Calculated properties

cubic Y2O3 in Ia-3, Ni on Y's site, on the Y site with 6 O neighbours at a mean 2.28 Å, net spin 0 μB at charge +1 and 1 μB at charge 0 by r²SCAN + one-dimensional multiphonon theory with HSE06 coupling (remark: a lower electronic state was found; the host also self-traps holes; such values missed their lab check badly, and real capture can be far faster) → direct multiphonon capture cross-section at 300 K (hole capture at charge 0) 2.9e-16 cm²
zinc-blende indium monophosphide, substitutional Ge on the P site, M_tot = 1 μ_B at q = 0, M_tot = 0 μ_B at q = -1 by HSE06 + one-dimensional multiphonon theory (remark: from an extrapolated curve; near or past the s-wave limit, so it only shows fast capture; such values missed their lab check badly, and real capture can be far faster) → direct multiphonon capture cross-section at 300 K (hole capture at charge -1) 2.9e-13 cm², direct multiphonon capture cross-section at 150 K (hole capture at charge -1) 3.2e-13 cm², direct multiphonon capture cross-section at 450 K (hole capture at charge -1) 2.6e-13 cm², direct multiphonon capture coefficient at 300 K (hole capture at charge -1) 4.1e-06 cm³/s, activation energy of the capture cross-section near 300 K (hole capture at charge -1) -0.01 eV
beta-gallium sesquioxide in C2/m, Ga vacancy defect complexed with H in an interstitial position, 4-coordinate Ga site, mean Ga–O bond length 1.84 Å, spin-only moments 1 μB (charge +1) and 2 μB (charge 0), charge +1 in a higher-lying local minimum by HSE06 + one-dimensional multiphonon theory (remark: may be a broken-symmetry spin state; one charge is never the lowest (negative U); the spin is unsure; the host also self-traps holes; other routes probably dominate; such values missed their lab check badly, and real capture can be far faster) → direct multiphonon capture cross-section at 300 K (hole capture at charge 0) 6.6e-18 cm², direct multiphonon capture cross-section at 150 K (hole capture at charge 0) 9.8e-18 cm², direct multiphonon capture cross-section at 450 K (hole capture at charge 0) 5e-18 cm², direct multiphonon capture coefficient at 300 K (hole capture at charge 0) 4e-11 cm³/s, activation energy of the capture cross-section near 300 K (hole capture at charge 0) -0.02 eV
sinoite (disilicon dinitride oxide), substitutional Ti on the Si site, M_tot = 0 μ_B at q = 0, M_tot = 1 μ_B at q = -1 by DD-r²SCAN + one-dimensional multiphonon theory with HSE06 coupling (remark: such values missed their lab check badly, and real capture can be far faster) → direct multiphonon capture cross-section at 300 K (electron capture at charge 0) 1.7e-24 cm²
rutile titanium(IV) oxide in P4₂/mnm, substitutional Hg on the Ti site, M_tot = 0 μ_B at q = +2, M_tot = 1 μ_B at q = +1 by HSE06 + one-dimensional multiphonon theory (remark: one charge is never the lowest (negative U); depends on the cell's size; other routes probably dominate; such values missed their lab check badly, and real capture can be far faster) → direct multiphonon capture cross-section at 300 K (electron capture at charge +2) 1.7e-19 cm², direct multiphonon capture cross-section at 150 K (electron capture at charge +2) 5.5e-20 cm², direct multiphonon capture cross-section at 450 K (electron capture at charge +2) 6.6e-19 cm², direct multiphonon capture coefficient at 300 K (electron capture at charge +2) 2.1e-12 cm³/s, activation energy of the capture cross-section near 300 K (electron capture at charge +2) 0.07 eV
sapphire (aluminum(III) oxide), Mo in an interstitial position, M_tot = 1 μ_B at q = +1, M_tot = 0 μ_B at q = 0 by DD-r²SCAN + one-dimensional multiphonon theory with HSE06 coupling (remark: other routes probably dominate; depends on where the coupling is taken; such values missed their lab check badly, and real capture can be far faster) → direct multiphonon capture cross-section at 300 K (electron capture at charge +1) 5.7e-20 cm²
wurtzite gallium mononitride in P6₃mc, substitutional Ca on the Ga site complexed with a Ga vacancy defect, total spin moment of 1 μB in the -1 charge state and 2 μB in the -2 charge state, with a metastable structure in the -2 charge state by HSE06 + one-dimensional multiphonon theory (remark: one charge is never the lowest (negative U); the pair isn't bound at some charges; such values missed their lab check badly, and real capture can be far faster) → direct multiphonon capture cross-section at 300 K (electron capture at charge -1) 1.2e-18 cm², direct multiphonon capture cross-section at 150 K (electron capture at charge -1) 2.9e-21 cm², direct multiphonon capture cross-section at 450 K (electron capture at charge -1) 1.3e-17 cm², direct multiphonon capture coefficient at 300 K (electron capture at charge -1) 3.1e-11 cm³/s, activation energy of the capture cross-section near 300 K (electron capture at charge -1) 0.18 eV
4H-SiC in P63mc, Cl on C's site next to vanadium (V, which isn't a vacancy) on Si's site, on the hexagonal site of C and the hexagonal site of Si, net spin 2 μB at charge 0 and 3 μB at charge -1, in a metastable form at charge 0 by r²SCAN + one-dimensional multiphonon theory with HSE06 coupling (remark: the spin is unsure; depends on the cell's size; such values missed their lab check badly, and real capture can be far faster) → direct multiphonon capture cross-section at 300 K (electron capture at charge 0) 3.2e-14 cm²
tetragonal ZrSiO₄ (zirconium(IV) silicate) in I4₁/amd, substitutional N on the O site, M_tot = 0 μ_B at q = +1, M_tot = 1 μ_B at q = 0 by r²SCAN + one-dimensional multiphonon theory with HSE06 coupling (remark: one charge is never the lowest (negative U); the same atoms are lower as another defect; the spin is unsure; a lower electronic state was found; the carrier changes its orbital on the way; one vibration describes it poorly; other routes probably dominate; such values missed their lab check badly, and real capture can be far faster) → direct multiphonon capture cross-section at 300 K (hole capture at charge 0) 1.3e-24 cm²
diamond cubic elemental silicon in Fd3̄m, substitutional Se dopant complexed with a substitutional Zn dopant, M_tot = 1 μ_B at q = +1, M_tot = 0 μ_B at q = 0 by HISS + one-dimensional multiphonon theory with HSE06 coupling (remark: the carrier changes its orbital on the way; from an extrapolated curve; such values missed their lab check badly, and real capture can be far faster) → direct multiphonon capture cross-section at 300 K (hole capture at charge 0) 6e-14 cm²
HfZrO4 in Pc, vacancy of Hf, net spin 0 μB at charge 0 and 1 μB at charge -1 by HSE06 + one-dimensional multiphonon theory (remark: the same atoms are lower as another defect; a lower electronic state was found; the carrier changes its orbital on the way; one vibration describes it poorly; the host also self-traps holes; other routes probably dominate; such values missed their lab check badly, and real capture can be far faster) → direct multiphonon capture cross-section at 300 K (hole capture at charge -1) 2.9e-20 cm², direct multiphonon capture cross-section at 450 K (hole capture at charge -1) 1.3e-18 cm², direct multiphonon capture coefficient at 300 K (hole capture at charge -1) 2.2e-13 cm³/s, activation energy of the capture cross-section near 300 K (hole capture at charge -1) 0.29 eV
A-lanthanum sesquioxide, substitutional C on the La site, M_tot = 1 μ_B at q = +2, M_tot = 0 μ_B at q = +1 by HISS + one-dimensional multiphonon theory with HSE06 coupling (remark: the same atoms are lower as another defect; the host also self-traps holes; such values missed their lab check badly, and real capture can be far faster) → direct multiphonon capture cross-section at 300 K (hole capture at charge +1) 1.6e-16 cm²
sphalerite (zinc monosulfide), substitutional Au on the Zn site, M_tot = 1 μ_B at q = 0, M_tot = 0 μ_B at q = -1 by r²SCAN + one-dimensional multiphonon theory with HSE06 coupling (remark: from an extrapolated curve; other routes probably dominate; such values missed their lab check badly, and real capture can be far faster) → direct multiphonon capture cross-section at 300 K (hole capture at charge -1) 1.1e-16 cm²
HfSiO4 in I41/amd, Sn on Hf's site, net spin 1 μB at charge -1 and 0 μB at charge -2 by DD-r²SCAN + one-dimensional multiphonon theory with HSE06 coupling (remark: one charge is never the lowest (negative U); the repulsion is overstated; such values missed their lab check badly, and real capture can be far faster) → direct multiphonon capture cross-section at 300 K (electron capture at charge -1) 1.3e-22 cm²
beta-trisilicon tetranitride in P6₃/m, substitutional Ti on the Si site complexed with H in an interstitial position, M_tot = 0 μ_B at q = -1, M_tot = 1 μ_B at q = -2 by HSE06 + one-dimensional multiphonon theory (remark: other routes probably dominate; such values missed their lab check badly, and real capture can be far faster) → direct multiphonon capture cross-section at 300 K (electron capture at charge -1) 3.5e-23 cm², direct multiphonon capture cross-section at 150 K (electron capture at charge -1) 4.8e-24 cm², direct multiphonon capture cross-section at 450 K (electron capture at charge -1) 9.4e-23 cm², direct multiphonon capture coefficient at 300 K (electron capture at charge -1) 4.8e-16 cm³/s, activation energy of the capture cross-section near 300 K (electron capture at charge -1) 0.07 eV
CuAu-I ordered In₀.₅Ga₀.₅As, substitutional Rh on the Ga site, M_tot = 1 μ_B at q = +1, M_tot = 2 μ_B at q = 0 by DD-r²SCAN + one-dimensional multiphonon theory with HSE06 coupling (remark: the spin is unsure; from an extrapolated curve; such values missed their lab check badly, and real capture can be far faster) → direct multiphonon capture cross-section at 300 K (hole capture at charge 0) 9.7e-15 cm²
monoclinic ZrO2 in P21/c, Fe on Zr's site, net spin 5 μB at charge -1 and 4 μB at charge -2 by DD-r²SCAN + one-dimensional multiphonon theory with HSE06 coupling (remark: from an extrapolated curve; such values missed their lab check badly, and real capture can be far faster) → direct multiphonon capture cross-section at 300 K (electron capture at charge -1) 5.3e-21 cm²
zinc-blende Si₀.₅Ge₀.₅, substitutional Zn on the Si site, ordered alloy, total magnetic moment 1 μB for q = -1 and 0 μB for q = -2 by HISS + one-dimensional multiphonon theory with HSE06 coupling (remark: from an extrapolated curve; other routes probably dominate; such values missed their lab check badly, and real capture can be far faster) → direct multiphonon capture cross-section at 300 K (hole capture at charge -2) 7.5e-16 cm²
diamond-cubic germanium, substitutional S dopant complexed with F in an interstitial position, M_tot = 1 μ_B at q = 0, M_tot = 0 μ_B at q = -1 by HSE06 + one-dimensional multiphonon theory (remark: one charge is never the lowest (negative U); it has rearranged away from the named sites; one vibration describes it poorly; such values missed their lab check badly, and real capture can be far faster) → direct multiphonon capture cross-section at 300 K (electron capture at charge 0) 1.7e-15 cm², direct multiphonon capture cross-section at 150 K (electron capture at charge 0) 2.2e-16 cm², direct multiphonon capture cross-section at 450 K (electron capture at charge 0) 2.8e-15 cm², direct multiphonon capture coefficient at 300 K (electron capture at charge 0) 4.2e-08 cm³/s, activation energy of the capture cross-section near 300 K (electron capture at charge 0) 0.05 eV
zinc-blende GaSb in F-43m, O on Sb's site, net spin 1 μB at charge 0 and 0 μB at charge -1, in a metastable form at charge -1 by DD-r²SCAN + one-dimensional multiphonon theory with HSE06 coupling (remark: one charge is never the lowest (negative U); such values missed their lab check badly, and real capture can be far faster) → direct multiphonon capture cross-section at 300 K (electron capture at charge 0) 1.8e-13 cm²
antiferrodistortive strontium titanium trioxide, substitutional Mo on the Ti site, M_tot = 0 μ_B at q = +2, M_tot = 1 μ_B at q = +1 by HISS + one-dimensional multiphonon theory with HSE06 coupling (remark: the carrier changes its orbital on the way; depends on the cell's size; may include a distortion of the host itself; from an extrapolated curve; such values missed their lab check badly, and real capture can be far faster) → direct multiphonon capture cross-section at 300 K (electron capture at charge +2) 1.5e-14 cm²
cubic BN (boron nitride) in F4̄3m, substitutional Mn on the B site, total spin moment of 3 μB in the +1 charge state and 4 μB in the 0 charge state, with a metastable structure in the +1 charge state by r²SCAN + one-dimensional multiphonon theory with HSE06 coupling (remark: a lower electronic state was found; from an extrapolated curve; such values missed their lab check badly, and real capture can be far faster) → direct multiphonon capture cross-section at 300 K (hole capture at charge 0) 2.1e-17 cm²
quartz (silicon(IV) oxide) in P3₂21, B in an interstitial position, total spin moment of 1 μB in the 0 charge state and 0 μB in the -1 charge state, with a metastable structure in the -1 charge state by HSE06 + one-dimensional multiphonon theory (remark: one charge is never the lowest (negative U); a lower electronic state was found; one vibration describes it poorly; such values missed their lab check badly, and real capture can be far faster) → direct multiphonon capture cross-section at 300 K (electron capture at charge 0) 2e-16 cm², direct multiphonon capture cross-section at 150 K (electron capture at charge 0) 2.8e-16 cm², direct multiphonon capture cross-section at 450 K (electron capture at charge 0) 1.8e-16 cm², direct multiphonon capture coefficient at 300 K (electron capture at charge 0) 3.3e-09 cm³/s, activation energy of the capture cross-section near 300 K (electron capture at charge 0) -0.01 eV
rutile GeO2 in P42/mnm, Ni on Ge's site, net spin 1 μB at charge -1 and 2 μB at charge -2 by HSE06 + one-dimensional multiphonon theory (remark: other routes probably dominate; depends on where the coupling is taken; such values missed their lab check badly, and real capture can be far faster) → direct multiphonon capture cross-section at 300 K (electron capture at charge -1) 9.2e-24 cm², direct multiphonon capture cross-section at 150 K (electron capture at charge -1) 3.8e-24 cm², direct multiphonon capture cross-section at 450 K (electron capture at charge -1) 1.4e-23 cm², direct multiphonon capture coefficient at 300 K (electron capture at charge -1) 2.1e-16 cm³/s, activation energy of the capture cross-section near 300 K (electron capture at charge -1) 0.03 eV
periclase (magnesium monoxide), substitutional Hg on the Mg site, M_tot = 0 μ_B at q = 0, M_tot = 1 μ_B at q = -1 by HSE06 + one-dimensional multiphonon theory (remark: near or past the s-wave limit, so it only shows fast capture; such values missed their lab check badly, and real capture can be far faster) → direct multiphonon capture cross-section at 300 K (electron capture at charge 0) 1.6e-13 cm², direct multiphonon capture cross-section at 150 K (electron capture at charge 0) 2.4e-13 cm², direct multiphonon capture cross-section at 450 K (electron capture at charge 0) 1.3e-13 cm², direct multiphonon capture coefficient at 300 K (electron capture at charge 0) 3.2e-06 cm³/s, activation energy of the capture cross-section near 300 K (electron capture at charge 0) -0.02 eV
monoclinic HfO2 in P21/c, Ba on Hf's site next to a vacancy of O, on the O site with 3 Hf neighbours at a mean 2.08 Å, net spin 1 μB at charge -1 and 0 μB at charge -2 by HISS + one-dimensional multiphonon theory with HSE06 coupling (remark: depends on where the coupling is taken; such values missed their lab check badly, and real capture can be far faster) → direct multiphonon capture cross-section at 300 K (electron capture at charge -1) 2.9e-19 cm²
C in Fd-3m, In on C's site, net spin 2 μB at charge +1 and 1 μB at charge 0 by DD-r²SCAN + one-dimensional multiphonon theory with HSE06 coupling (remark: the carrier changes its orbital on the way; from an extrapolated curve; other routes probably dominate; such values missed their lab check badly, and real capture can be far faster) → direct multiphonon capture cross-section at 300 K (hole capture at charge 0) 2.5e-18 cm²
zinc-blende GaAs in F-43m, Ir on Ga's site, net spin 2 μB at charge 0 and 3 μB at charge -1 by r²SCAN + one-dimensional multiphonon theory with HSE06 coupling (remark: the spin is unsure; the carrier changes its orbital on the way; from an extrapolated curve; other routes probably dominate; such values missed their lab check badly, and real capture can be far faster) → direct multiphonon capture cross-section at 300 K (hole capture at charge -1) 6e-23 cm²
InGaZnO4 in P2/m, Al on Ga's site next to interstitial O, with its cations ordered, net spin 1 μB at charge +1 and 0 μB at charge 0 by HSE06 + one-dimensional multiphonon theory (remark: from an extrapolated curve; such values missed their lab check badly, and real capture can be far faster) → direct multiphonon capture cross-section at 300 K (hole capture at charge 0) 1.6e-16 cm², direct multiphonon capture cross-section at 150 K (hole capture at charge 0) 1.4e-16 cm², direct multiphonon capture cross-section at 450 K (hole capture at charge 0) 1.8e-16 cm², direct multiphonon capture coefficient at 300 K (hole capture at charge 0) 1.3e-09 cm³/s, activation energy of the capture cross-section near 300 K (hole capture at charge 0) 0.01 eV
wurtzite AlN in P63mc, Be on Al's site next to interstitial H, net spin 1 μB at charge -1 and 0 μB at charge -2 by HSE06 + one-dimensional multiphonon theory (remark: one charge is never the lowest (negative U); the pair isn't bound at some charges; other routes probably dominate; depends on where the coupling is taken; such values missed their lab check badly, and real capture can be far faster) → direct multiphonon capture cross-section at 300 K (hole capture at charge -2) 7.1e-19 cm², direct multiphonon capture cross-section at 150 K (hole capture at charge -2) 9.6e-19 cm², direct multiphonon capture cross-section at 450 K (hole capture at charge -2) 1.1e-18 cm², direct multiphonon capture coefficient at 300 K (hole capture at charge -2) 6.6e-12 cm³/s, activation energy of the capture cross-section near 300 K (hole capture at charge -2) 0.01 eV
zinc-blende ZnSe, H in an interstitial position, M_tot = 1 μ_B at q = 0, M_tot = 0 μ_B at q = -1 by HISS + one-dimensional multiphonon theory with HSE06 coupling (remark: one charge is never the lowest (negative U); one vibration describes it poorly; from an extrapolated curve; other routes probably dominate; such values missed their lab check badly, and real capture can be far faster) → direct multiphonon capture cross-section at 300 K (hole capture at charge -1) 1.1e-15 cm²
wurtzite zinc monoxide in P6₃mc, substitutional Au on the Zn site, M_tot = 0 μ_B at q = +1, M_tot = 1 μ_B at q = 0 by DD-r²SCAN + one-dimensional multiphonon theory with HSE06 coupling (remark: a lower electronic state was found; one vibration describes it poorly; near or past the s-wave limit, so it only shows fast capture; such values missed their lab check badly, and real capture can be far faster) → direct multiphonon capture cross-section at 300 K (hole capture at charge 0) 2.2e-14 cm²